DFT results

* LiAg4Zn4 (I4/mmm): HSE06 hybrid DFT density of electronic states g(E) within roughly 0.4 eV on either side of the Fermi level 0.232 states/eV per atom
* Zr5TiC6 (P-1), Cl substituting for C (next to 6 Zr), 1 in 18: HSE06 hybrid DFT density of electronic states g(E) within roughly 0.4 eV on either side of the Fermi level 0.136 states/eV per atom